DFT results

Within r2SCAN, monoclinic Fe2AsS3 in Pm is found to have a G-modulus of 116 GPa, an E of 273 GPa, a ν of 0.18, a volumetric mass density of 5.51 g/cm³, a bulk modulus under hydrostatic loading of 139 GPa and a Ranganathan–Ostoja-Starzewski anisotropy index of 0.37.

AgAuF5 in C2/c was studied in r²SCAN+rVV10, where its mean atoms-in-molecules (AIM) charge on Ag equals 1.30 e, its mean atoms-in-molecules (AIM) charge on Au equals 1.56 e and its mean atoms-in-molecules (AIM) charge on F equals -0.57 e.

monoclinic Sc3Ga3Al in C2/m was studied in r2SCAN, where its G-modulus equals 54.2 GPa, its E equals 135 GPa, its ν equals 0.24, its volumetric mass density equals 4.60 g/cm³, its bulk modulus under hydrostatic loading equals 86.5 GPa and its Ranganathan–Ostoja-Starzewski anisotropy index equals 0.24.

PdPtB in Pmn21 was studied in r2SCAN, where its principal EFG component Vzz at the Pd site equals -5.10 ×10²¹ V/m², its EFG asymmetry (Pd) equals 0.90, its Pd quadrupolar coupling magnitude equals 81.4 MHz, its highest Pd NQR frequency equals 21.9 MHz, its principal EFG component Vzz at the B site equals 0.60 ×10²¹ V/m² and its EFG asymmetry (B) equals 0.60.